Computed values

Within HSE06 hybrid DFT, Zr2NiZn3 (P6_3/mmc, No. 194) (remark: doubtful: it includes the strain energy of another functional's geometry) is found to have a formation energy of -0.28 eV per atom.

A thin (110)-oriented layer of YInBi2 (around 9 Å in thickness) was studied in r2SCAN meta-GGA (remark: doubtful), where its density of states within about 0.2 eV of the Fermi level equals 0.431 states/eV per atom.

The point defect He_i⁰ in TiMoAuAl (Pmmm, No. 47) (32-atom supercell, elemental reference states) was studied in GGA-PBEsol, where its formation energy equals 4.14 eV.

Within PET-OMAD-S (machine-learned potential), In5N4P (R3m, No. 160) is found to have a shear modulus (Hill average) of 39.93 GPa, a Young's modulus (Hill average) of 106.8 GPa, an elastic constant C11 of 167.7 GPa, an elastic constant C12 of 84.48 GPa, an elastic constant C13 of 69.76 GPa and an elastic constant C33 of 202.4 GPa.